Simulation summary

- Si6GeC5 [P31m, No. 157], uniaxial [11-20] strain of +3%, laterally clamped: LAK hole mass (harmonic mean over directions) 0.517 m_e
- HfSiC2 [P3m1, No. 156], sheared by +0.75% between the [1-100] and [0001] axes: DFT (PBE) energy relative to the unstrained cell 0.038 meV/atom, shear stress 0.121 GPa
- Sr2CuS3 [P-6, No. 174], in the unit cell of Ba2CuS3: DFT (PBE) theoretical band gap 0.00 eV
- CoAg [R-3m, No. 166]: DFT (PBE) net moment 0.87 μB per atom
- RbInCu2O4 [Amm2, No. 38]: DFT (PBE) theoretical band gap 0.00 eV
- Ga2AlPAs2 [P3m1]: PW91 hole mass (harmonic mean over directions) 0.143 m_e
- Ge5SiN8 [I-4]: PET-OMat-S (machine-learned potential) elastic constant C44 150.6 GPa, Poisson's ratio (Hill average) 0.265, Vickers hardness (empirical estimate) 16.27 GPa, longitudinal speed of sound in a polycrystal 7.987 km/s, transverse speed of sound in a polycrystal 4.519 km/s, elastic Debye temperature 666.5 K
- WMo [Cmme], at 6 GPa: DFT-LDA density of states within about 0.2 eV of the Fermi level 0.559 states/eV per atom, mean Fermi velocity 7.489 10⁵ m/s
- Al2NP [P3m1, No. 156]: DFT (r2SCAN) (remark: without LO-TO splitting) top optical phonon 664 cm⁻¹
- 1T-titanium diselenide [P-3m1, No. 164], biaxial ε∥ = -1.5%, (0001) plane: PBE+D2 density of states within about 0.2 eV of the Fermi level 0.324 states/eV per atom, mean Fermi velocity 4.500 10⁵ m/s
- Sc6GaC2Bi [P4/mmm, No. 123], uniaxial strain ∥ [001]: +3%: PET-MAD-S 1.6 (machine-learned potential) volume 18.7 Å³ per atom
- LiScSe2 [Imma, No. 74]: DFT (r2SCAN) volume 20.5 Å³ per atom
- GeSi7 [Pmm2, No. 25], sheared by +1.5% between the [100] and [010] axes: DFT (r2SCAN) theoretical band gap 0.66 eV
- Mg2ZnO3 [P-3m1, No. 164]: DFT (PBE) volume 9.8 Å³ per atom
- GeSiC [Imm2, No. 44], biaxial ε∥ = +2%, (001) plane: RPBE density of states within about 0.2 eV of the Fermi level 0.035 states/eV per atom
- Zr2PtNiGe2 [P-4m2], on the lattice of Ti2PtNiGe2: DFT (PBEsol) hole mass (harmonic mean over directions) 0.485 m_e